DFT results

short-circuited TiN(111)/Hf0.5Zr0.5O2(001)/TiN(111) capacitor with a polar Pca2_1 film and Ti-terminated electrodes, 8 cation planes thick, ordered alloy, rock-salt TiN strained to fit the film, abrupt single-domain model, polarization counted from cubic fluorite, polarized from bottom to top, with one O moved from the film's outermost layer into the electrode at the bottom interface, one per 79 Å², neutral cell; spin-polarized r²SCAN+rVV10 on geometries relaxed without spin (remark: not checked against measurements; an electrode reconstructed; the vacancy moved or changed its form; the defect is spread over several sites; an unfinished lab check has two electrodes in the wrong order; the film became distorted at an interface); energy to move that O into the electrode 0.41 eV
ferroelectric orthorhombic (Pca2_1) Hf0.5Zr0.5O2(001) sandwiched between short-circuited Si-terminated MoSi2(001) electrodes, 8 cation planes thick, ordered alloy, tetragonal MoSi2 strained to fit the film, abrupt single-domain model, polarization counted from cubic fluorite, polarized from bottom to top, with one O moved from the film's outermost layer into the electrode at the top interface, one per 53 Å², neutral cell; PBEsol with a finer k-mesh on r²SCAN+rVV10 geometries (remark: not checked against measurements; an unfinished lab check has two electrodes in the wrong order); energy to move that O into the electrode 3.86 eV
short-circuited Mo(110)/Hf0.5Zr0.5O2(001)/Mo(110) capacitor with a polar Pca2_1 film, 8 cation planes thick, ordered alloy, bcc Mo strained to fit the film, abrupt single-domain model, polarization counted from cubic fluorite, polarized from bottom to top, with one O moved from the film's outermost layer into the electrode at the bottom interface, one per 79 Å², neutral cell; PBEsol with a finer k-mesh on r²SCAN+rVV10 geometries (remark: not checked against measurements; the moved atom left the layer that it was put in; an unfinished lab check has two electrodes in the wrong order); energy to move that O into the electrode 2.21 eV
short-circuited RuO2(100)/Hf0.5Zr0.5O2(001)/RuO2(100) capacitor with a polar Pca2_1 film and O-terminated electrodes, 8 cation planes thick, ordered alloy, rutile RuO2 strained to fit the film, abrupt single-domain model, polarization counted from cubic fluorite, polarized from bottom to top, with one O moved from the film's outermost layer into the electrode at the top interface, one per 79 Å², neutral cell; PBEsol with a finer k-mesh on r²SCAN+rVV10 geometries (remark: not checked against measurements; an energy is sensitive to spin; the moved atom left the layer that it was put in; the defect is spread over several sites; an unfinished lab check has two electrodes in the wrong order; the film became distorted at an interface); energy to move that O into the electrode 4.08 eV
ferroelectric orthorhombic (Pca2_1) Hf0.5Zr0.5O2(001) sandwiched between short-circuited Co-terminated CoSi2(001) electrodes, 8 cation planes thick, ordered alloy, fluorite-type CoSi2 strained to fit the film, abrupt single-domain model, polarization counted from cubic fluorite, polarized from bottom to top, with one O moved from the film's outermost layer into the electrode at the bottom interface, one per 53 Å², neutral cell; r²SCAN+rVV10 (remark: not checked against measurements; the electrode is strained by up to 5.1%; an unfinished lab check has two electrodes in the wrong order); energy to move that O into the electrode 2.77 eV